Computed values

With r²SCAN, we obtain for an O atom (neighbours Ga at 1.83 Å (which has 4 O), In at 2.08 Å (6 O), In at 2.12 Å (5 O); 2.74 Å from the defect) at interstitial H (charge -1; as H on metal; nearest metals Zn at 1.6 Å, In at 2.4 Å, Ga at 2.9 Å, In at 3.0 Å and In at 3.0 Å) in amorphous In-Ga-Zn-O (In:Ga:Zn = 4:1:1) (remark: not checked against measurements; a learned potential made the glass; usually not the lowest form at this charge; without the cell's charged background, about 0.2 eV higher per unit of positive charge; with the core hole its sign may differ) an initial-state O 1s binding-energy shift (relative to its element's mean in the defect-free film) of -0.34 eV and an initial-state O 1s binding-energy shift (relative to the same atom without the defect) of -0.68 eV. With GGA-PBEsol, we obtain for the band of the O-H stretch of hydrogen-bonded OH bonded to two Al (the higher in wavenumber of 2 such; one mode per cell) at the reacting site after the step O-H* + (O)2MoF4* → (O)3MoF3* + HF (earlier: MoF6 binds at O-H and loses F as HF, then the grafted group loses F as HF to another O-H) on hydroxylated (0001) surface of α-Al2O3 at a bridging OH coverage of 15.3 nm⁻² (cell area 1.4 nm²) (remark: the product may have lower forms) a mean length of the stretching bonds of 0.987 Å. Calculations on Zn+Ge co-substituted rocksalt GaN (cation-site fractions: 8.33% Zn, 8.33% Ge) (zero pressure, one Ga40Zn4Ge4N48 SQS) with r²SCAN (remark: not checked against measurements) yield a lattice constant a of 4.224 Å. Calculations on a hydroxyl's O at interstitial H (charge +1) in amorphous In-Ga-Zn oxide (In:Ga:Zn = 5:1:3) with r2SCAN with a full core hole (remark: such values missed their lab check; a learned potential made the glass; some sites aren't minima in HSE06; some sites include a lasting rearrangement of the glass) yield a centroid of the O K-edge absorption (over 528 to 548 eV, with 1 eV broadening, calibrated to ZnO's measured peak, mean over 25 sites) of 539.34 eV, a centroid of the O K-edge absorption (over 528 to 548 eV, with 1 eV broadening, calibrated to ZnO's measured peak, lowest of 25 sites) of 538.85 eV, a centroid of the O K-edge absorption (over 528 to 548 eV, with 1 eV broadening, calibrated to ZnO's measured peak, highest of 25 sites) of 539.73 eV, a scatter (1σ) of the centroid of the O K-edge absorption (over 25 sites) of 0.23 eV, a centroid of the O K-edge absorption (over 528 to 548 eV, with 1 eV broadening, calibrated to ZnO's measured peak, mean over the 8 sites where it's bonded to 2 In and 1 Zn) of 539.20 eV and a centroid of the O K-edge absorption (over 528 to 548 eV, with 1 eV broadening, calibrated to ZnO's measured peak, mean over the 7 sites where it's bonded to 3 In) of 539.43 eV. With HSE, we obtain for a substitutional Ti impurity at the Al site neighboring a substitutional C impurity at the N site in wurtzite AlN in P63mc (charge +1, spin 1/2, about C3v symmetry, nucleus: Al with 4 N at 1.89 to 1.90 Å, 4.32 Å from the atom with the most spin, mean of 6 alike) (remark: the isotropic part lacks core polarization) an isotropic ²⁷Al hyperfine coupling a of -0.23 MHz and an axial ²⁷Al hyperfine coupling b (A∥ = a + 2b) of 0.53 MHz. With HSE06 on r2SCAN geometries, we obtain for a Ga atom (bonded to 4 O at 1.83 to 1.87 Å) (the higher in coupling of 2 such) in amorphous ternary oxide containing gallium and zinc in a mole ratio of 1 to 1 (defect-free quenched configuration #7) (remark: such values missed their lab check; a learned potential made the glass) a quadrupole coupling C_Q of ⁷¹Ga of 19.0 MHz. With HISS, we obtain for N in an interstitial position neighboring a substitutional Ti impurity at the Hf site in monoclinic HfO2 (total magnetic moment 1 μB for q = +2 and 0 μB for q = +1) (remark: a lower electronic state was found; such values missed their lab check) an emission width at 0 K (electron capture at charge +2) of 0.41 eV. With r2SCAN-D4//ωB97X-D3(BJ), we obtain for the formation of MoH(C6H6)I(CO)2 from Mo(C6H6)(CO)2 and HI by gas-phase oxidative addition (remark: the same calculation in ωB97M-V missed its lab check on transition metals' reaction enthalpies; the path may end in a higher isomer of the product) a reaction enthalpy at 298 K of -185.0 kJ/mol. With ωB97M-V/C-PCM//B3LYP-D4, we obtain for the wet-etch step in which HF2⁻(aq) cleaves the Zn-O bond of Zn(OH)(H2O)2-OZn(OH)(H2O)2 (a cluster standing in for IGZO, ITO or another oxide of In, Ga, Zn or Sn) (3 additional explicit water molecules, 1 M etchant, pathway in which the metal first binds the incoming group) (remark: this method missed its lab check; the metal has fewer neighbors than in many solids, so may react far more easily than its film; the metal may hold too few waters; ωB97M-V's barriers on metals are below measured ones; forms with a further bridge, which can be much lower, were left out) a Gibbs energy barrier at 25 °C (largest rise from the reactants or any minimum reached first) of 40.2 kJ/mol. With PBEsol (partly with r2SCAN force constants) + T-matrix, we obtain for a substitutional In impurity at the Sn site in rutile SnO2 in P42/mnm (charge state -1) (remark: not checked against measurements; the defect's scattering is probably a little low; a charged defect's resonance can depend on the cell's size) a lowest resonant phonon-scattering frequency (sharp or broad, from the scattering phase shifts) of 6.3 THz. With rev-vdW-DF2, we obtain for the reaction Ti(CH3)Cp2* → Ti(CH3)(Cp)* + (Cp)* on Si-terminated TiSi(210) (axes b < c < a) (remark: the barrier may be too low, as DFT didn't follow the whole path) a Ti-C distance in the transition state (breaking bond) of 3.08 Å, a magnitude of the transition state's imaginary frequency (rigid slab) of 110 cm-1, a net Bader charge on the adsorbate in the transition state of -0.35 e and a zero-point correction to the forward barrier of -0.12 eV. Calculations on a substitutional Sn impurity at the Ga site neighboring a substitutional N impurity at the O site in monoclinic Ga2O3 (charge +1, spin 1/2, on the Ga site with 6 O at a mean 2.00 Å and the O site with 3 Ga at a mean 1.87 Å, about Cs symmetry, nucleus: Ga with 3 O at 1.82 to 1.85 Å and 1 N at 1.89 Å, 1.89 Å from the atom with the most spin, mean of 2 alike) with r2SCAN on HSE06 geometries (remark: the isotropic part lacks core polarization; in a test radical the isotropic part was over 25% off the all-electron value) yield an isotropic ⁶⁹Ga hyperfine coupling a of -112 MHz and an axial ⁶⁹Ga hyperfine coupling b (A∥ = a + 2b) of 2.54 MHz. Calculations on the reaction O-H* + Si2Cl6 → O-SiCl3* + SiHCl3 (first ligand exchange; SiCl3 = trichlorosilyl) on SiO2 (amorphous, OH coverage 4.1 nm⁻²) (1.45 nm² supercell) with transition-state theory on HSE06-D3(BJ)//r2SCAN+rVV10 with a CCSD(T) cluster correction (remark: r2SCAN+rVV10 missed its lab check on barriers; a lower path may exist; one patch of a glass that a learned potential made) yield a log10 of the rate constant of crossing the barrier in s⁻¹ (from the adsorbed state, 300 °C) of -3.6 and a log10 of the rate constant of crossing the barrier in s⁻¹ (from the adsorbed state, 400 °C) of -1.4. Calculations on the insertion CrO2Cl2(g) + SiF2(g) → CrO2(SiClF2)Cl(g) with transition-state theory with Eckart tunneling on CCSD(T)//ωB97X-D3(BJ) (remark: the same calculation in ωB97M-V missed its lab check on rates; may be far slower at low pressure; its basis overbinds saddles with such heavy atoms, so the barrier is probably too low) yield a log10 of the rate constant in cm³ molecule⁻¹ s⁻¹ (100 °C, high-pressure limit) of -16.5, a log10 of the rate constant in cm³ molecule⁻¹ s⁻¹ (200 °C, high-pressure limit) of -16.0, a log10 of the rate constant in cm³ molecule⁻¹ s⁻¹ (300 °C, high-pressure limit) of -15.7 and a log10 of the rate constant in cm³ molecule⁻¹ s⁻¹ (400 °C, high-pressure limit) of -15.4. With rev-vdW-DF2, we obtain for atomic H adsorbed on Mo(321) precovered with 3.0 (CH3)3CN per nm² (1.67 nm² cell) (remark: this method missed its lab check on clean surfaces; the layer has a lower arrangement that the search missed; the search may have missed a lower arrangement of the layer; the clean surface's cell may differ in width) a change in adsorption energy from the clean surface (positive if weaker) of -0.09 eV. Calculations on 2H-MoTe2 (P63/mmc) with Sb on 1% of the Te sites (2.6×10²⁰ cm⁻³) (bulk layered crystal, periodic array of neutral dopants, at the undoped r2SCAN+rVV10 lattice, no spin-orbit coupling) with LAK on r2SCAN+rVV10 geometries (remark: not checked against measurements) yield a Fermi level below the valence band edge (undoped host with as many holes in rigid bands) of 0.081 eV and a density of states at the Fermi level (undoped host with as many holes in rigid bands) of 5.9e+21 per eV per cm³. Calculations on the decomposition of adsorbed CH3CH to adsorbed CH2CH and adsorbed H on silicon-terminated HfSi(210) (indexed with b < c < a) with rev-vdW-DF2 (remark: this method missed its lab check) yield an activation barrier from the adsorbed reactant of 0.79 eV. With optB86b-vdW on r2SCAN geometries, we obtain for Fe diffusing by the vacancy mechanism in W2C in P-31m (on the W sublattice, in a pair with one W vacancy) (remark: not checked against measurements; activation energies built on it missed their lab check) a migration barrier (along [001]) of 2.63 eV, a upper bound on the migration barrier (in all three dimensions) of 2.67 eV and a top of the highest hop in which the guest moves (above the lowest guest-vacancy pair) of 1.73 eV. With r2SCAN molecular dynamics, we obtain for one impact of a neutral 35 eV Ar atom on rearranged amorphous Si3N4 with F and NH (incident along the surface normal, aim point 0.1 Å from the topmost Si, trajectory 0.69 Å from F (0.6 Å above the top) and 0.10 Å from Si (0.8 Å below the top), T = 0 K) (remark: one trajectory, not a mean; a learned potential made the glass) a greatest depth of the Ar (below the host's highest atom, negative above it) of -0.24 Å, a closest approach of the projectile to any F atom of 1.52 Å, a closest approach of the projectile to any N atom of 1.95 Å and a closest approach of the projectile to any Si atom of 1.98 Å. Calculations on a Ga atom (bonded to 4 O; 3.20 Å from the defect) at interstitial H (charge -1; as a hydroxyl; nearest metals In at 2.7 Å, In at 2.8 Å, In at 2.8 Å, In at 3.0 Å and In at 3.0 Å) in amorphous In-Ga-Zn-O (In:Ga:Zn = 10:1:1) with LAK on r2SCAN geometries (remark: such values missed their lab check; a learned potential made the glass; metals trap two of the electrons, and in HSE06 such forms are almost never as stable as charge +1; includes a lasting rearrangement of the glass; the sign means little, as η is near 1) yield a quadrupole coupling C_Q of ⁷¹Ga of -14.9 MHz. With r2SCAN+rVV10, we obtain for the reaction OH* + EtOH → OEt* + H2O (surface group's replacement) on hydroxylated anatase TiO2(001), OH_t density = 4.7 nm⁻² (t = terminal) (1.28 nm² surface cell) a H-O distance at the transition state (a bond that the reaction forms) of 1.24 Å, a Ti-O distance at the transition state (a bond that the reaction forms) of 1.95 Å, a O-H distance at the transition state (a bond that the reaction breaks) of 1.17 Å, a Ti-O distance at the transition state (a bond that the reaction breaks) of 2.47 Å and a lower bound on the transition state's imaginary frequency of 675 cm-1. With r2SCAN on r2SCAN+rVV10 geometries, we obtain for a C atom (bonded to 3 H and Si; one of 3 alike) of intact adsorbed SiMe3(OH) on Ru(0001) surface with a 1/4 ML p(2×2) oxygen adlayer in hcp hollow sites (surface coverage 0.99 nm⁻²) (remark: the hole is probably overscreened in this small cell) a Bader charge of C (with the core hole, counting its charge) of -1.44 e and an adsorbate's gain of Bader electrons with the core hole (which overstates the charge transfer) of 0.22. Calculations on the gas-phase protolysis Al(CH3CH(CH3)O)(CH3)2 + HBr → Al(CH3CH(CH3)O)(CH3)Br + CH4 with PBE0-D3(BJ)//ωB97X-D3(BJ) yield a reaction enthalpy at 298 K of -168.1 kJ/mol. Calculations on a substitutional Sr impurity at the In site in zinc blende InP (-1 charge state, 1 × 10²⁰ defects per cm³, at 300 K within the relaxation time approximation, excluding scattering by free carriers) with PBEsol (partly with r2SCAN force constants) + T-matrix and Boltzmann transport (remark: the same calculation in r2SCAN missed its lab check on dopants that give free carriers; the defect's scattering is probably a little low) yield a phonon frequency (below which 50% of the heat is carried) of 1.5 THz and a phonon mean free path (below which 50% of the heat is carried) of 160 nm.